DFT results

ScAuAl (P-62c); DFT (r2SCAN); colour parameter L*: 79; CIE a*: -2; b*: 2; chroma in the CIE L*a*b* colour space: 3
Ba3Ti2TaO9 (P-3m1); r2SCAN+U; magnitude of e²qQ/h at the Ta site: 25.6 MHz; maximum tantalum nuclear quadrupole resonance (NQR) frequency: 5.48 MHz
CaFe3(CO3)4 (R3); r2SCAN+U; maximum spin moment within an atomic sphere: 3.46 μ_B
Y5Cu3 (P4/mmm); DFT (r2SCAN); unscreened intraband plasma energy: 3.32 eV; lowest bare plasma energy over all polarisations: 2.16 eV; lowest plasmon energy: 11.91 eV; −Re(ε)/Im(ε) at a wavelength of 633 nm: 0.54; solar absorptance of an opaque sample: 41 %; luminous transmittance T_lum for a 10 nm thin film: 41 %